rhombohedral VNa3O3S (R3c), substitutional N impurity at the S site (N_{S}), 1 in every 4 substituted; HSE06; calculated widest gap near the Fermi level 2.177 eV; calculated gap between filled and empty levels 1.633 eV; net spin moment of the cell 1 μB; largest spin moment on one atom 0.570 μB
Sc8Hf2Zr (P-1), (110) surface, 8.6 Å film; HSE06; work function 3.1 eV
tetragonal CrInCs2I5Cl (I4mm); PBEsol (remark: not the ground state); volume 39 Å³ per atom
Ga3Al2P4Sb (Imm2), (010) surface, 7.9 Å film; HISS; calculated smallest direct gap 1.821 eV
Cd2ZnHg3S5Te (P1); LDA (remark: doubtful: the gap is so narrow that the bands may be inverted); mean electron effective mass 0.04 electron masses
monoclinic Ti2Hf2Se7Te (Pm), 2D sheet, N = 2 layers; r²SCAN+D3(BJ); cleavage energy 0.4 J/m²
α-cristobalite GeO2 (P41212), Pd substituting for Ge, 1 in 8; HSE06; lattice constant a 5.080 Å; lattice constant c 7.601 Å; mean distance from the doped site to its 4 nearest neighbours 1.891 Å; change in volume per atom 3.463 %
stannite-type HgCu2SiTe4, substitutional Bi impurity at the Te site (BiTe), 1 in every 16 substituted; PET-OMat-S (machine-learned potential); substitution energy 1.0 eV
wolframite-type magnesium wolframate (P2/c), substitutional Na impurity at the Mg site (NaMg), 1 in every 4 substituted; M08-SO; calculated gap between filled and empty levels 3.963 eV; net spin moment of the cell 1 μB; largest spin moment on one atom 0.423 μB
monoclinic Hg2MgCdS3Se (Pm); MS2; volume 26 Å³ per atom
cubic ferrous molybdate (FeMoO4) (F-43m); r2SCAN; density of states within about 0.4 eV of the Fermi level 0.351 states/eV per atom; spin polarisation near the Fermi level -100 %; largest spin moment on one atom 3.502 μB
Mn2AlO6 (P-31m); HSE06 (remark: doubtful: the run may have ended in a false, metastable or unconverged electronic or spin state); density of states within about 0.2 eV of the Fermi level 0.296 states/eV per atom
reidite (zirconium(IV) silicate), substitutional Se impurity at the Si site (SeSi), 1 in every 4 substituted; HSE06; calculated widest gap near the Fermi level 4.280 eV; calculated gap between filled and empty levels 4.280 eV [measured: undoped ZrSiO4 (amorphous): band gap 6.0 eV]
Pd2Au2Al (I4/mmm), (001) surface, 9.0 Å film; HISS; calculated band gap 0.0 eV
(11-20)-oriented rhombohedral Cd2Mg2S3Te surface (R3m), 6.3 Å thick film; MACE-MPA-0 (machine-learned potential); surface energy 0.4 J/m²
PtAu3 (P-6m2), (11-20) surface, 8.4 Å film; HSE06 (remark: doubtful: it includes the strain energy of another functional's geometry); surface energy 1.2 J/m²